Calculated properties

r2SCAN+SOC gives BiNbZr2 (space group P4/mmm) (remark: doubtful: it includes the strain energy of another functional's geometry) an enthalpy of formation of -0.2 eV/atom.
PBEsol gives C5HfTa4 (space group I4/m) a softest optical mode frequency at q = 0 (negative if unstable) of 124.8 cm^-1.
PBEsol gives the (10-11) surface of HfCu2 (space group P6/mmm) (11.2 Å film) an electronic density of states near the Fermi level (within about 0.2 eV) of 0.661 states/eV per atom.
HSEsol gives Pd3Sc2Y(110) surface (space group P4/mmm) (film 7.1 angstroms in thickness) an electronic density of states near the Fermi level (within about 0.2 eV) of 0.496 states/eV per atom.